Calculated properties

Q: What does DFT (r2SCAN) give for the (1 0 0) surface plane of V-Fe-Pt-Pd compound VFePtPd (space group I-4m2) (d_slab = 7.5 Å) (remark: doubtful)?
A: The average nearest-neighbor distance ⟨d_NN⟩ is 2.560 angstrom, the slab thickness between the outermost nuclei is 5.844 angstrom and the shortest interatomic contact is 2.477 angstrom.

Q: What does HSEsol give for the (1 1 0) surface plane of Ti-Mo-Au compound Ti2MoAu (space group P4/mmm) (d_slab = 4.5 Å) (remark: doubtful: it includes the strain energy of another functional's geometry)?
A: The surface energy is 2.15 J/m2.

Task: estimate the hybrid DFT (HSE06) result for the (0 1 0) surface plane of magnesium thallium chloride MgTl2Cl4 (space group C2/m) (d_slab = 9.5 Å).
Answer: computed E_g 4.55 eV

Q: What does DFT (r2SCAN) give for the Cu-Pt-Ni-Al compound CuPtNi2Al4 (space group C2/m)?
A: The computed E_g is 0.00 eV.

Q: What does DFT (PBEsol) give for the scandium indium gallium nitride ScInGa2N4 (space group C2/m)?
A: The cell volume per atom is 10.6 Å^3/atom.

Task: estimate the AM05 result for neutral Cu_i in barium metaniobate (space group C2/m) (27-atom supercell) (remark: doubtful).
Answer: net spin magnetisation per cell 0.000 μ_B and largest single-site spin moment (m_max) 0.000 μ_B

Task: estimate the hybrid DFT (HSE06) result for Ba3Mg4Zn2Sb6 (space group P31m) (remark: doubtful: it includes the strain energy of another functional's geometry).
Answer: enthalpy of mixing ΔH_mix from the P-3m1 end members BaZn2Sb2 and BaMg2Sb2 5.611 meV atom⁻¹

Task: estimate the DFT (r2SCAN) result for substitutional vanadium on the Ti site in potassium cadmium titanium oxide K2CdTiO4 (space group I-4) (1 in every 4 substituted).
Answer: net spin magnetisation per cell 1 μ_B and largest single-site spin moment (m_max) 0.890 μ_B

Task: estimate the DFT (r2SCAN) result for the (1 0 1) surface plane of La-Ga compound La9Ga4 (space group I4/m) (d_slab = 14.0 Å).
Answer: vacuum work function 2.73 eV

Q: What does DFT-LDA give for the (10-10) surface of Ca2RhZn3 (space group P63/mmc) (9.2 Å film)?
A: The N(E) within ~0.2 eV of E_F is 0.533 states/eV per atom.

Q: What does hybrid DFT (HSE06) give for the AsBaFMg(1 0 0) surface (space group P4/nmm) (d_slab = 8.7 Å)?
A: The VBM depth below vacuum is 4.03 eV.

Q: What does DFT (PBEsol) give for the ordered W0.5Mo0.5(0 1 0) surface (space group Cmme) (d_slab = 4.5 Å)?
A: The N(E) within ~0.2 eV of E_F is 1.060 states/eV per atom.